DFT results

4H-SiC in P63mc, interstitial Si, in its lowest form at each charge by HSE06 (remark: not checked against measurements) → change in defect formation energy at -1.5% volumetric strain under hydrostatic deformation, charge state 0 333 meV, change in defect formation energy at +1.5% volumetric strain under hydrostatic deformation, charge state 0 -324 meV, formation energy at -2% (001) biaxial strain relative to the unstrained crystal, q = 0 480 meV, formation energy at +2% (001) biaxial strain relative to the unstrained crystal, q = 0 -505 meV, change in defect formation energy at -1% strain under uniaxial stress along [100] for charge state 0, most favorable orientation 14 meV, change in defect formation energy at +1% strain under uniaxial stress along [100] for charge state 0, most favorable orientation -136 meV
BF3 adsorbed on the Mo(111) surface by detailed balance with unit sticking on rev-vdW-DF2 (remark: this method missed its lab check on binding energies) → log10 of the desorption rate constant in s⁻¹ at 200 °C 4.1, log10 of the desorption rate constant in s⁻¹ at 300 °C 6.2, log10 of the desorption rate constant in s⁻¹ at 400 °C 7.6
alpha-Ga2O3 in R-3c, Na on Ga's site, charge -2, no free-carrier scattering, averaged over directions by HSE06 (partly with r²SCAN force constants) + T-matrix and Boltzmann transport (remark: the same calculation in r2SCAN missed its lab check on dopants that give free carriers; the defect's scattering is probably a little low) → concentration of defects at which the phonon thermal conductivity at 300 K falls by 10% 1.6e+20 per cm³
zinc-blende gallium arsenide, point defect V_{Ga}, charge -2, spin 1/2, about C3v symmetry, nucleus: Ga with 4 As at 2.45 to 2.46 Å, 4.73 Å from the atom with the most spin, mean of 3 alike by r²SCAN on HSE06 geometries (remark: sensitive to the k-mesh) → integrated spin magnetization in the atom's Voronoi volume -0.001 electrons
SiHCl3_ad → SiCl3_ad + H_ad on δ-Ni2Si (100) (Ni-terminated, axes b < a < c) by r²SCAN+rVV10//rev-vdW-DF2 (remark: the same calculation in rev-vdW-DF2 missed its lab check; it probably has a faster way to split) → barrier height from the adsorbed reactant to the transition state 0.06 eV, TS energy vs. gas-phase reactant -1.75 eV
Ag in place of one Si atom in the top plane of the Ru/Si-terminated CsCl-type RuSi(110) surface by rev-vdW-DF2 → h_Ag above the clean-surface top atomic plane 0.65 Å, off-center displacement of Ag 0.65 Å, shortest Ag–Ru distance 2.78 Å, shortest Ag–Si distance 2.83 Å, net Bader charge of Ag -0.05 e, maximum host-atom displacement 0.18 Å
reaction Rh(CH2CHCHCH2)(Cp)* + O* → Rh(CH2CHCHCH2)* + cyclo[CH(O)CHCHCHCH]* on Rh(111) by harmonic transition-state theory on rev-vdW-DF2 (remark: this method missed its lab check on barriers; a lower path, on which other bonds change too, may exist; only an estimate, as no saddle converged) → log10 of the forward rate constant in s⁻¹ at 200 °C, per site at unit coverages -3.4, log10 of the forward rate constant in s⁻¹ at 300 °C, per site at unit coverages -0.6, log10 of the forward rate constant in s⁻¹ at 400 °C, per site at unit coverages 1.3, log10 of the reverse rate constant in s⁻¹ at 300 °C, per site at unit coverages 3.5
hexagonal La2O3 in P-3m1, Co migration by the interstitial mechanism, path: the lowest for long-range travel within one plane, charge 0 by HSE06 (remark: a rival form or path lies close; the supercell may bias an open shell's anisotropy; not checked against measurements) → lowest principal component of the activation elastic dipole tensor, transition state minus the orientation average of the ground state (positive if the crystal expands) -10.6 eV, intermediate principal value of the saddle-point elastic dipole tensor relative to the orientation-averaged ground state (positive = expansive) -7.7 eV, largest principal value of the saddle-point elastic dipole tensor relative to the orientationally averaged ground-state dipole tensor (positive for lattice expansion) 1.6 eV
N on O's site in amorphous InGaZnO4 of low density (5.53 g/cm³), at an O site originally bonded to Ga at 1.86 Å, Zn at 1.96 Å, In at 2.11 Å, Fermi level at the conduction band minimum, against ½N2 and ½O2 by HSE06 (remark: a learned potential made the glass; not checked against measurements, and a related check on crystals missed; a single hole may be bound too weakly; one site in one model) → formation energy in charge state 0 4.48 eV
an adlayer of NH2 on W(110), 1.14 nm² cell by optB88-vdW//rev-vdW-DF2 → integral formation energy per adsorbate at 10.5 nm⁻², NH3(g)/H2(g) references -1.00 eV, integral formation energy per adsorbate at 12.3 nm⁻², NH3(g)/H2(g) references -0.82 eV, integral formation energy per adsorbate at 14.1 nm⁻², NH3(g)/H2(g) references -0.66 eV
gaseous InEt2, name: diethylindium by binary-encounter-Bethe (BEB) theory on Hartree-Fock orbitals with an ωB97M-V threshold (remark: not checked against measurements) → Maxwellian electron-impact ionization rate coefficient at T_e = 2 eV 1.1e-15 m³/s, Maxwellian electron-impact ionization rate coefficient at T_e = 3 eV 5.6e-15 m³/s, Maxwellian electron-impact ionization rate coefficient at T_e = 5 eV 2.7e-14 m³/s, Maxwellian electron-impact ionization rate coefficient at T_e = 10 eV 1.2e-13 m³/s
θ-copper dialuminide, point defect Hf_{Al} by PBEsol (remark: not checked against measurements) → change in defect formation energy at -1.5% volumetric strain under hydrostatic deformation 50 meV, change in defect formation energy at +1.5% volumetric strain under hydrostatic deformation -45 meV, ΔE_f at -2% biaxial strain in the (001) plane -2 meV, ΔE_f at +2% biaxial strain in the (001) plane -17 meV, change in defect formation energy at -1% strain under uniaxial stress along [100] -6 meV, change in defect formation energy at +1% strain under uniaxial stress along [100] -1 meV
Ge(100)-2×1 saturated with one OH and one H per dimer (OH groups aligned on one side of the row), band of the wag of CH2 bonded to C and N (mixed with the umbrella of CH3 bonded to C; 3 modes per cell) at the reacting site after the step O-H* + Hf(NEtMe)4 → O-Hf(NEtMe)3* + HNEtMe, in-plane cell area of 1.3 nm² by rev-vdW-DF2 (remark: the product may have lower forms) → intensity-weighted band centre (harmonic) 1335 1/cm
gas-phase dissociation Sn(CH2tBu)Cl3⁻ → SnCl3⁻ + CH2tBu by ωB97M-V//ωB97X-D3(BJ) (remark: not checked against measurements) → energy of dissociation at 0 K 0.54 eV
amorphous oxide of In and Ga in the atomic ratio 2:1, Ga atom (bonded to 4 O; 2.69 Å from the defect) at interstitial H (charge -1; as H on metal; nearest metals In at 1.9 Å, In at 2.0 Å, In at 2.4 Å, Ga at 2.7 Å and Ga at 3.2 Å) by r2SCAN (remark: not checked against measurements; a learned potential made the glass; usually not the lowest form at this charge; without the cell's charged background, about 0.2 eV higher per unit of positive charge; with the core hole its sign may differ) → initial-state ΔBE(Ga 1s) vs. the Ga mean in the defect-free film 0.01 eV, defect-induced initial-state shift in the Ga 1s binding energy of the same atom 0.03 eV
cubic cadmium sulphide in F-43m, point defect La_{Cd}, growth conditions chosen to minimise the dopant's formation energy, chemical potentials of -3.84 eV (La) and 0 eV (Cd) referenced to the elements by r²SCAN with HSE06 band edges + a hydrogenic model with r²SCAN's band mass (remark: not checked against measurements) → formation energy E_f of the defect with charge 0 for a Fermi level at the top of the valence band 1.50 eV
gaseous Si(tBu)F2, name: (tert-butyl)difluorosilicon by ωB97M-V//ωB97X-D3(BJ) → adiabatic EA 1.84 eV
α-cristobalite SiO2(101) with 4.9 Si-H per nm², etch step (*O)3SiH + H2O(g) → (*O)3Si(OH) + H2(g) (H2O replacing H), simulation cell of 1.63 nm² by HSE06-D3(BJ)//r²SCAN+rVV10 (remark: not checked against measurements) → adsorption energy of the pre-reaction complex (negative if exothermic) -0.21 eV, energy of the separated products relative to the separated reactants -0.94 eV, energy change on forming the adsorbed products from the separated reactants -1.01 eV, desorption energy of the gas-phase product 0.08 eV
adsorbed nickel cluster of 6 atoms on graphene, most stable three-dimensional or standing geometry by r²SCAN+rVV10 → shortest Ni-Ni bond length in the cluster 2.26 Å, minimum distance to surface C atoms 2.02 Å, Q_Bader of the cluster 0.58 e, m_s of the cluster (Hirshfeld, net) 6.1 μB, E_adh (vs. isolated cluster at its as-adsorbed geometry, positive if bound) 1.63 eV
amorphous HfO2 with 6.7 OH per nm², O atom (bonded to H and C, and to Hf of the surface; donating an H bond to O) of intact adsorbed MeOH, coverage 0.84 per nm² by PBEsol ΔSCF on r²SCAN+rVV10 geometries (remark: not checked against measurements; one small patch, and a learned potential made the glass) → O 1s core-level shift (CLS) with respect to O bonded to H and C in gas-phase MeOH -1.52 eV
gaseous CH2=C=CH2, name: allene by ωB97M-V//ωB97X-D3(BJ) → vertical ionization potential 10.08 eV, adiabatic ionisation energy 9.44 eV
(Al, Ta) co-doped SrTiO3 perovskite (1 Al and 1 Ta on Ti sites per 4 f.u.), lowest arrangement found, stress-free, space group P4/m, pseudocubic axes a ≤ b ≤ c, single domain at 0 K and fixed strain by r²SCAN+rVV10 with PBEsol's Born charges and ε∞ (remark: this method missed its lab check; functionals disagree over twofold along one direction; omits the quantum motion that keeps real SrTiO3 non-polar) → average static dielectric constant 99.1, static k-value in the a direction 60.9, static dielectric tensor component ε_bb 60.9, static dielectric constant along c 176
aqueous ([SbCl(OH)5]⁻ + 2 H⁺)/([SbCl(OH)3]⁻ + 2 H2O) half-cell (n = 2) by PBE0-D3(BJ)/SMD//B3LYP-D4 with no outer waters (remark: the same calculation in ωB97M-V/SMD missed its lab check; the method's mean absolute error on like measurements is 0.38 V) → standard half-cell reduction potential versus SHE 0.66 V
gas-phase ion-pair formation e⁻ + Zr(MeCp)Me → ZrMe⁺ + MeCp⁻ + e⁻ by ωB97M-V//ωB97X-D3(BJ) (remark: not checked against measurements) → 0 K thermochemical threshold energy 9.03 eV
hydroxylated (111) facet of bixbyite-structured In2O3 with 3.4 bridged OH groups/nm², band of the symmetric Mo-O stretch of O bonded to In and Mo (mixed with the skeletal bend at In bonded to six O; one mode per cell) at the reacting site after the step O-H* + MoO2Cl2 → O-MoO2Cl* + HCl, in-plane cell area of 1.8 nm² by rev-vdW-DF2 (remark: such values missed their lab check in r2SCAN+rVV10; the product may have lower forms) → vibrational frequency in the harmonic approximation 934 1/cm
H-terminated Si(100)-(2×1), one H per surface dimer atom, reaction Si-H* + Si3H8 → Si-SiH2(SiH3)* + SiH4, A = 1.18 nm² per cell by ωB97M-V//r²SCAN+rVV10 (remark: r2SCAN+rVV10 missed its lab check on barriers) → ΔE‡ (from the adsorbed state) 2.60 eV, transition-state energy referenced to the reactants at infinite separation 1.98 eV
the gas-phase reaction TaI5 → TaI4 + I by ωB97M(2)//PBE0-D3(BJ) (remark: not checked against measurements) → heat of reaction, ΔH, at 298 K 187.3 kJ mol⁻¹
one N atom replacing one O atom in amorphous In-Ga-Zn oxide (In:Ga:Zn atomic ratio 4:2:3), where the host O had bonds of 1.85 Å to Ga, 1.87 Å to Zn and 2.14 Å to In by DD-PBE0 (remark: a learned potential made the glass; not checked against measurements, and a related check on crystals missed; a single hole may be bound too weakly; one site in one model) → (+/0) thermodynamic transition level below the conduction band edge 1.18 eV, (0/-) thermodynamic transition level below the conduction band edge 0.96 eV, (+/0) thermodynamic transition level above the valence band edge 1.79 eV, (0/-) thermodynamic transition level above the valence band edge 2.01 eV
clean (100)-oriented TiN surface, reaction [C6H4N3]* + MoCl5 → Cl* + [C6H4N3]MoCl4* at a full inhibitor layer of benzotriazole (bound by benzotriazole → C6H4N3* + ½ H2; 5.0 per nm²), A = 1.78 nm² per cell by optB88-vdW//r²SCAN+rVV10 (remark: not checked against measurements; a structure isn't fully relaxed; from a constrained structure, not a true saddle; its electronic state is in doubt; the adsorbed precursor is ionized, so this holds only at about one per cell) → ΔE‡ (from the adsorbed state) 6.65 eV
decomposition of adsorbed Al(CH3CH(CH2)CH3)2Cl to adsorbed Al(CH3CH(CH2)CH3)2 and adsorbed Cl on IrAl(110) terminated by both Al and Ir by harmonic transition-state theory on rev-vdW-DF2 (remark: this method missed its lab check on barriers; an adsorbate has partly split; the saddle has no imaginary mode on a rigid slab; the saddle is mainly another motion than the bond's breaking) → log10 of the forward rate constant in s⁻¹ at 200 °C 10.5, log10 of the forward rate constant in s⁻¹ at 300 °C 10.8, log10 of the forward rate constant in s⁻¹ at 400 °C 11.0
an isolated pair of neutral Be and S atoms, lowest electronic state found, relative to the separate atoms by scalar-relativistic MP2 (remark: not checked against measurements) → interaction energy at a separation of 0.1 Å 4971.2 eV, interaction energy at a separation of 0.125 Å 3500.4 eV, interaction energy at a separation of 0.15 Å 2593.6 eV, interaction energy at a separation of 0.2 Å 1585.3 eV, interaction energy at a separation of 0.25 Å 1056.6 eV, interaction energy at a separation of 0.3 Å 731.5 eV
ionization equilibrium [SnF(H2O)3]⁺ ⇌ H⁺ + [SnF(OH)(H2O)2] in aqueous media by ωB97M-V/SMD//B3LYP-D4 with no outer waters and a literature proton hydration energy (remark: this method missed its lab check; the method's mean absolute error on like measurements is 4.1 log units) → ionisation constant pKa at 25 °C 1.6, standard-state reaction Gibbs free energy (25 °C) 9.3 kJ mol⁻¹